Task: estimate the r2SCAN result for SrGaZr2N4 (Cmcm).
Answer: nearest neighbours (Ga–N) 1.91 Å, nearest neighbours (Zr–N) 2.09 Å and nearest neighbours (Sr–N) 2.60 Å

Task: estimate the r2SCAN+rVV10 shifted to the HSE06 gap result for C$_{23}$H$_{16}$ (No. 2).
Answer: onset of direct absorption at 1 per μm 3.54 eV, calculated onset above band gap 0.10 eV, onset of direct absorption at 10 per μm 3.56 eV, direct absorption at 589 nm 0.00 per μm and efficiency of an ideal solar cell 0.5 μm thick by direct absorption 1.1 %

Q: What does r2SCAN+rVV10 shifted to the HSE06 gap give for BaHfSSe$_{2}$ (No. 123)?
A: The calculated onset above band gap is 0.49 eV, the onset of direct absorption at 10 per μm is 2.02 eV, the direct absorption at 589 nm is 13 per μm and the efficiency of an ideal solar cell 0.5 μm thick by direct absorption is 19.2 %.

Task: estimate the r2SCAN+rVV10 result for C10H12Cl2CuN4O2 (P-1).
Answer: quadrupole coupling size (O) 10.4 MHz, highest NQR line (O) 2.96 MHz, field gradient Vzz (Cl) 12.1 ×10²¹ V/m², field gradient's asymmetry (Cl) 0.38, quadrupole coupling size (Cl) 23.9 MHz and highest NQR line (Cl) 12.2 MHz

Task: estimate the r2SCAN result for BTaV$_{2}$ (No. 63).
Answer: interband ε2 (0.5 eV) 71, interband ε2 (0.75 eV) 50, interband ε2 (1 eV) 37, interband ε2 (1.25 eV) 32, interband ε2 (1.5 eV) 29 and interband ε2 (2 eV) 24

Q: What does r2SCAN give for Ni$_{4}$Pt$_{3}$Ti (No. 139)?
A: The field gradient Vzz (Ti) is 1.11 ×10²¹ V/m², the field gradient's asymmetry (Ti) is 0.00, the quadrupole coupling size (Ti) is 6.62 MHz, the highest NQR line (Ti) is 1.42 MHz, the field gradient Vzz (Ni) is 1.47 ×10²¹ V/m² and the field gradient's asymmetry (Ni) is 0.66.

Task: estimate the r2SCAN result for BaSiZn (No. 194).
Answer: states at the Fermi level 0.22 per eV per atom

Task: estimate the r2SCAN result for InAsO4 (Pnma).
Answer: gap slope with pressure 51.7 meV/GPa, calculated gap slope with log volume -4.19 eV and hydrostatic bulk modulus 81.1 GPa

Task: estimate the r2SCAN result for Mg$_{17}$RhZn$_{11}$ (No. 8).
Answer: mean Bader charge (Mg) 1.42 e, mean Bader charge (Rh) -3.65 e and mean Bader charge (Zn) -1.86 e

Task: estimate the r2SCAN result for Ir$_{3}$Pu$_{2}$Zn (No. 166).
Answer: energy of formation -0.66 eV/atom

Task: estimate the r2SCAN result for AgIn$_{2}$Ni$_{2}$ (No. 127).
Answer: volume 16.0 Å³/atom

Q: What does r2SCAN give for Sr2Ca6Pt (Fm-3m)?
A: The magnetisation is 0.034 T and the spin polarisation at Fermi level is 3 %.